Computed values

S-adsorbed Rh(100) (θ = 7.0 S/nm², initially adsorbate-free surface), 1.15 nm² slab cell / r2SCAN+rVV10 (remark: from a provisional projection; its electronic state is in doubt; r2SCAN+rVV10's magnetism here may be an artefact) / initial-state average ICOHP of the back bonds to Rh left unbroken, for surface Rh that gains 2 added S neighbours -1.33 eV / final-state average ICOHP of the unbroken back bonds to Rh of surface Rh atoms having 2 added S neighbors -1.09 eV